Computed values

Q: What does rev-vdW-DF2 give for Ti(N(CH3)2)4 adsorbed on Si-terminated C54-TiSi2(111) precovered with 7.7 CH3 per nm² (supercell area of 1.82 nm²) (remark: the surface itself rearranges)?
A: The longest Ti–N bond in the adsorbed species is 1.94 Å and the longest C–N bond in the adsorbed species is 1.45 Å.